Computed values

According to r2SCAN on HSE06 geometries, F on O's site next to Ge on Si's site in alpha-quartz SiO2 (P3221) (charge 0, spin 1/2, about C1 symmetry, nucleus: O with 1 Si at 1.60 Å and 1 Ge at 1.75 Å, 1.75 Å from the atom with the most spin) has a quadrupole coupling eQVzz/h of ¹⁷O of -5.95 MHz and a net spin on the atom (in its Voronoi cell) of 0.105 electrons.
At the r2SCAN on HSE06 geometries level, F on O's site next to N on O's site in monoclinic HfO2 (P21/c) (charge +1, spin 1/2, on the O site with 3 Hf at a mean 2.08 Å and the O site with 3 Hf at a mean 2.08 Å, about C1 symmetry, nucleus: O with 3 Hf at 2.04 to 2.14 Å, 2.87 Å from the atom with the most spin) (remark: this charge is never the stable one) shows a quadrupole coupling eQVzz/h of ¹⁷O of -0.66 MHz and a net spin on the atom (in its Voronoi cell) of 0.032 electrons.
At the DD-PBE0 on HSE06 geometries level, an Au substitutional on Zn (Au_Zn) in ZnO (charge 0, spin 1/2, about Cs symmetry, nucleus: O with 4 Zn at 1.97 to 2.00 Å, 5.31 Å from the atom with the most spin) shows a quadrupole coupling eQVzz/h of ¹⁷O of -0.38 MHz and a net spin on the atom (in its Voronoi cell) of 0.008 electrons.
At the r2SCAN on HSE06 geometries level, Zn on Ga's site next to Zn on Ga's site in InGaZnO4 (P2/m) (Ga and Zn ordered in rows, charge 0, spin 1, about C2h symmetry, nucleus: O with 1 Zn at 1.93 Å and 3 In at 2.17 to 2.20 Å, 2.92 Å from the atom with the most spin, mean of 2 alike) shows a quadrupole coupling eQVzz/h of ¹⁷O of -1.44 MHz and a net spin on the atom (in its Voronoi cell) of 0.067 electrons.
According to r2SCAN on HSE06 geometries, a H interstitial defect (H_i) in α-Al2O3 (R-3c, #167) (charge 0, spin 1/2, about S6 symmetry, nucleus: O with 4 Al at 1.86 to 1.98 Å and 1 H at 2.03 Å, 2.03 Å from the atom with the most spin, mean of 6 alike) (remark: this charge is never the stable one) has a quadrupole coupling eQVzz/h of ¹⁷O of 2.16 MHz and a net spin on the atom (in its Voronoi cell) of 0.052 electrons.
At the PBEsol on HSE06 geometries level, interstitial H next to interstitial H in rutile TiO2 (P42/mnm) (charge +1, spin 1/2, about C1 symmetry, nucleus: O with 3 Ti at 1.85 to 2.04 Å, 2.04 Å from the atom with the most spin) (remark: this charge is never the stable one; the sign means little, as η is near 1) shows a quadrupole coupling eQVzz/h of ¹⁷O of -1.25 MHz.
At the r2SCAN on HSE06 geometries level, an O interstitial defect adjacent to a substitutional Zn dopant (O_i–Zn_Si) in Si (charge -1, spin 1/2, about Cs symmetry, nucleus: O with 2 Si at 1.63 Å, part of the defect, 1.63 Å from the atom with the most spin) shows a quadrupole coupling eQVzz/h of ¹⁷O of -5.06 MHz and a net spin on the atom (in its Voronoi cell) of 0.043 electrons.
According to r2SCAN on HSE06 geometries, N on O's site next to interstitial H in monoclinic ZrO2 (P21/c) (charge -1, spin 1/2, on the O site with 3 Zr at a mean 2.09 Å, about C1 symmetry, nucleus: O with 4 Zr at 2.14 to 2.28 Å, 2.21 Å from the atom with the most spin) (remark: this charge is never the stable one) has a quadrupole coupling eQVzz/h of ¹⁷O of -0.38 MHz and a net spin on the atom (in its Voronoi cell) of 0.059 electrons.